DFT results

1. the gas-phase dissociative electron attachment e⁻ + AuMe(CNMe) → AuMe + CNMe⁻ (as loosely held pieces), CNMe: methyl isocyanide: PBE0-D3(BJ)//ωB97X-D3(BJ) (remark: not checked against measurements) thermodynamic threshold energy at 0 K 2.25 eV
2. gas-phase dissociative ionization e⁻ + AlMeCl2 → AlMeCl⁺ + Cl + 2 e⁻: PBE0-D3(BJ)//ωB97X-D3(BJ) (remark: not checked against measurements) thermodynamic threshold energy at 0 K 12.00 eV
3. process TeO₂Br(g) + e⁻ → TeOBr(g) + O⁺(g) + 2e⁻: CCSD(T)//ωB97X-D3(BJ) (remark: not checked against measurements) thermodynamic threshold energy at 0 K 15.98 eV
4. gas-phase dissociative ionization e⁻ + InMe(NH2) → InMe⁺ + NH2 + 2 e⁻: ωB97M-V//ωB97X-D3(BJ) (remark: not checked against measurements) thermodynamic threshold energy at 0 K 9.05 eV
5. the gas-phase dissociative ionization e⁻ + WCpH → WCp⁺ + H + 2 e⁻: r²SCAN-D4//ωB97X-D3(BJ) (remark: not checked against measurements; a ground state's spin is unsure) thermodynamic threshold energy at 0 K 9.70 eV
6. gas-phase electron-impact dissociative ionization e + IrF₃(NH₂) → IrF₃⁺ + NH₂ + 2e: B2GP-PLYP-D3(BJ)//ωB97X-D3(BJ) (remark: not checked against measurements; includes a large, rough spin-orbit shift; a ground state's spin is unsure) thermodynamic threshold energy at 0 K 13.88 eV
7. gas-phase dissociative ionization e⁻ + ZnMe(NEtMe) → Zn(NEtMe) + CH3⁺ + 2 e⁻: PBE0-D3(BJ)//ωB97X-D3(BJ) (remark: not checked against measurements) thermodynamic threshold energy at 0 K 13.16 eV
8. ion-pair production in the gas phase (e + MoH₂F₂ → MoHF₂⁺ + H⁻ + e): CCSD(T)//ωB97X-D3(BJ) (remark: not checked against measurements; a ground state's spin is unsure) thermodynamic threshold energy at 0 K 10.84 eV
9. gas-phase dissociative electron attachment e⁻ + RuMeF3 → RuF3 + CH3⁻: CCSD(T)//ωB97X-D3(BJ) (remark: not checked against measurements; a ground state's spin is unsure) thermodynamic threshold energy at 0 K 2.04 eV
10. Cl-loss channel forming GeH₃⁻ in DEA to gaseous GeH₃Cl: ωB97M-V//ωB97X-D3(BJ) (remark: not checked against measurements) thermodynamic threshold energy at 0 K 2.47 eV
11. dissociation of an isolated NiCl₂(C₂H₄) molecule into NiCl(C₂H₄) and Cl⁻ upon capture of a free electron: r²SCAN-D4//ωB97X-D3(BJ) (remark: not checked against measurements) thermodynamic threshold energy at 0 K -0.86 eV
12. reaction Sr(OH)(g) + e⁻ → Sr⁺(g) + OH(g) + 2e⁻: B2GP-PLYP-D3(BJ)//ωB97X-D3(BJ) (remark: not checked against measurements) thermodynamic threshold energy at 0 K 9.70 eV
13. gas-phase DEA process e⁻ + Ca(O₂CH) → Ca + O₂CH⁻: ωB97M-V//ωB97X-D3(BJ) (remark: not checked against measurements) thermodynamic threshold energy at 0 K 1.11 eV
14. gas-phase dissociative electron attachment e⁻ + GaCl2(NMe3) → GaCl(NMe3)⁻ + Cl: ωB97M-V//ωB97X-D3(BJ) (remark: not checked against measurements) thermodynamic threshold energy at 0 K 2.75 eV
15. gas-phase dissociative electron attachment e⁻ + Si(NMe2)3(OMe) → Si(NMe2)2(OMe) + NMe2⁻: PBE0-D3(BJ)//ωB97X-D3(BJ) (remark: not checked against measurements) thermodynamic threshold energy at 0 K 3.65 eV
16. gas-phase dissociative ionization e⁻ + Ti(MeCp)F3 → TiF3⁺ + MeCp + 2 e⁻: PBE0-D3(BJ)//ωB97X-D3(BJ) (remark: not checked against measurements) thermodynamic threshold energy at 0 K 12.42 eV